With r²SCAN+rVV10, we obtain for S on O's site near the interface of amorphous HfO2 on monolayer WS2 (0.7 Å into the amorphous HfO2 from interface 1, at a site bonded to 2 Hf) (remark: one site in one model; not converged with the cell's size; the same calculation in HSE06 missed its lab check) a transition level above valence band of monolayer WS2 (+2/0) of 0.50 eV. Calculations on Mn diffusion along the coincidence-site-lattice interface between Cu(111) and Mo(110) (10:8 surface cells in registry, relative rotation 5.3°, molybdenum strained by 0.3% and -1.7%) with r2SCAN (remark: this method missed its lab check; an idealized interface) yield a segregation energy from its most stable site in bulk Cu (negative if bound) of -0.14 eV.